Simulation summary

[HISS] Ag3ZnIn3(0001) surface (space group P63/mmc), film thickness 4.5 Å (remark: doubtful): density of states within about 0.2 eV of the Fermi energy = 0.451 states/eV per atom
[HSE06+D3(BJ)] HfZr2S4Se2 (space group P3m1), hafnium-site vanadium, sublattice concentration 1/4: calculated occupied-unoccupied gap = 0.000 eV, total spin magnetic moment of the cell = 1 μ_B, largest on-site spin moment = 1.740 μ_B
[hybrid DFT (HSE06)] PbCdSnTe3(100) surface (space group Imm2), film thickness 4.4 Å (remark: doubtful: it includes the strain energy of another functional's geometry): surface energy γ = 0.14 J/m²
[DFT-PBEsol] CaI2 (space group R-3m): calculated smallest valence-to-conduction band gap at the same k-point = 4.096 eV
[DFT (r2SCAN)] Zr3Ti2Ag(110) surface (space group P4/mmm), film thickness 6.5 Å (remark: doubtful): density of states within about 0.2 eV of the Fermi energy = 1.405 states/eV per atom
[HSEsol] K2LiInAs2 (space group Cmce): calculated smallest valence-to-conduction band gap at the same k-point = 1.300 eV
[MACE-MPA-0 (machine-learned potential)] AuNiSb (space group F-43m): atomic volume = 18.9 Å^3/atom
[HSE12] RhPt5 (space group Cmmm): density of states within about 0.2 eV of the Fermi energy = 1.168 states/eV per atom
[DFT (r2SCAN)] YCoSb2(101) surface (space group P4/nmm), film thickness 7.8 Å: net magnetic moment μ = 0.29 μB/atom
[DD-RSH-CAM] Sc5Al3N8 (space group P2/m): calculated largest gap near E_F = 1.828 eV, calculated occupied-unoccupied gap = 1.828 eV
[hybrid DFT (HSE06)] Cs3VO2S2(100) surface (space group Imm2), film thickness 16.3 Å: conduction band minimum below the vacuum level = 1.36 eV
[PBEsol+DMFT] ScNiSn(110) surface (space group F-43m), film thickness 6.5 Å: largest local d moment surviving at long times in the paramagnet = 0.066 μ_B, max. instantaneous d moment = 0.989 μ_B, quasiparticle mass renormalisation = 1.089
[DFT-PBEsol] Y4PtAl3 (space group Pmm2), neutral Pt vacancy, 32-atom cell: density of states within about 0.4 eV of the Fermi energy = 0.914 states/eV per atom
[DFT-PBEsol] tetragonal SnTiO3 (space group P4mm): single-crystal elastic constant C44 = 29.25 GPa, Poisson's ratio (Hill) = 0.282, longitudinal sound velocity v_l (polycrystalline) = 4.809 km s⁻¹, shear sound speed (polycrystalline) = 2.650 km s⁻¹, Debye temperature Θ_D from the average sound velocity = 374.7 K
[DFT (r2SCAN)] Ta4NiPt (space group I422): shear sound speed (polycrystalline) = 2.545 km s⁻¹, Debye temperature Θ_D from the average sound velocity = 332.6 K
[v2-sregTM] SrCaGa4 (space group F-43m), Na substituting for Sr, 25% Na: density of states within about 0.4 eV of the Fermi energy = 0.451 states/eV per atom
[DFT-PBEsol] Hf2ZrIr9 (space group P4/mmm): single-crystal elastic constant C33 = 440.4 GPa, single-crystal elastic constant C44 = 227.3 GPa, Poisson's ratio (Hill) = 0.270
[hybrid DFT (HSE06)] Rh3NiAl6 (space group P3m1): calculated bandgap = 0.00 eV
[SG4] InAl4As4Sb(11-20) surface (space group R3m), film thickness 4.1 Å: conduction band minimum below the vacuum level = 3.61 eV
[DFT-PBEsol] Hg2Zn3Se4Te(010) surface (space group Imm2), film thickness 8.4 Å: conduction band minimum below the vacuum level = 4.32 eV
[DFT (r2SCAN)] HfTiGe4(010) surface (space group Amm2), film thickness 7.4 Å: density of states within about 0.2 eV of the Fermi energy = 0.635 states/eV per atom
[DFT-PBEsol] ScPtAl(001) surface (space group Pnma), film thickness 7.5 Å: work function = 3.69 eV
[r2SCAN+rVV10] RuAgF6 (space group P-31c), Ir substituting for Ru, 1 in 6: total spin magnetic moment of the cell = 17 μ_B, largest on-site spin moment = 1.766 μ_B
[DFT (r2SCAN)] Ni2CuAl(100) surface (space group I4/mmm), film thickness 9.3 Å: surface energy γ = 2.24 J/m²